{"compound": "unsupported w-AlN(112̄0) film (P6_3mc, 3 cation layers)", "system": "before adsorption", "method": "r2SCAN+rVV10", "remark": "not checked against measurements", "surface stress along the cell's 4.97 Å edge (positive if tensile) [N/m]": -0.14, "surface stress perpendicular to the cell's 4.97 Å edge (positive if tensile) [N/m]": -0.06, "magnitude of the shear surface stress along the cell's 4.97 Å edge [N/m]": 0.00}